TiZnCu2S2Se2 (space group Fmm2) by DFT (LDA) -> ΔHf -0.69 eV atom⁻¹
lead zinc selenide Pb6ZnSe7 (space group I4/mmm) by DFT-PBEsol -> ΔHf -0.48 eV atom⁻¹
Hg2CdSeTe2 (space group P3m1) by DFT-HSE06 -> ΔHf -0.37 eV atom⁻¹
zirconium tantalum molybdenum boride ZrTa2MoB4 (space group Pmm2) by rev-vdW-DF2 (remark: doubtful: it includes the strain energy of another functional's geometry) -> ΔHf -0.75 eV atom⁻¹
Ta2AgPt5 intermetallic (space group P4/mmm) by r2SCAN+rVV10+SOC (remark: doubtful: it includes the strain energy of another functional's geometry) -> ΔHf -0.59 eV atom⁻¹
CsRbThSnS4 (space group P2/m) by DFT-r2SCAN -> ΔHf -1.58 eV atom⁻¹
titanium tantalum oxide TiTaO4 (space group I4_1md) by DFT-HSE06 -> ΔHf -3.06 eV atom⁻¹
GaAlB2P4 (space group Amm2) by DFT-r2SCAN -> ΔHf -0.31 eV atom⁻¹
Sr3Li4Ge2N6 (space group C2/m) by DFT (LDA) -> ΔHf -1.04 eV atom⁻¹
TiV3 intermetallic (space group Cmcm) by DFT-HSE06 (remark: doubtful: it includes the strain energy of another functional's geometry) -> ΔHf 0.07 eV atom⁻¹
SnAg2MgSSe3 (space group Cm) by DFT-HSE06 -> ΔHf -0.61 eV atom⁻¹
scandium boride Sc3B4 (space group Immm) by DFT-r2SCAN -> ΔHf -0.72 eV atom⁻¹
nickel cadmium antimonide Ni4CdSb (space group C2/m) by DFT-PBEsol -> ΔHf 0.01 eV atom⁻¹
titanium molybdenum silicide TiMoSi4 (space group C2/m) by PET-OMAD-S (machine-learned potential) -> ΔHf -0.56 eV atom⁻¹
ordered Hf0.5Ti0.5Al2 (space group F-43m) by SCAN -> ΔHf -0.41 eV atom⁻¹
MoSSe (space group Cm) by r2SCAN+SOC (remark: doubtful: it includes the strain energy of another functional's geometry) -> ΔHf -0.87 eV atom⁻¹
Al2AsPSe8 (space group C2) by DFT (LDA) -> ΔHf -0.30 eV atom⁻¹
Cs3TeH (space group Pm-3m) by rSCAN (remark: doubtful: it includes the strain energy of another functional's geometry) -> ΔHf -0.81 eV atom⁻¹
TaAg intermetallic (space group P4/mmm) by PET-OMat-S (machine-learned potential) -> ΔHf 0.36 eV atom⁻¹
lithium niobium oxide LiNb3O8 (space group C2/c) by DFT-HSE06 -> ΔHf -2.71 eV atom⁻¹
hafnium indium gallium carbide Hf4InGaC2 (space group P-6m2) by DFT-r2SCAN -> ΔHf -0.86 eV atom⁻¹
Ag2Bi2SeSF4 (space group Amm2) by DFT-r2SCAN -> ΔHf -1.43 eV atom⁻¹
GeHfO3 (space group R3m) by DFT-r2SCAN -> ΔHf -2.65 eV atom⁻¹
cadmium mercury zinc telluride Cd3HgZn2Te6 (space group Cm) by optPBE-vdW -> ΔHf -0.37 eV atom⁻¹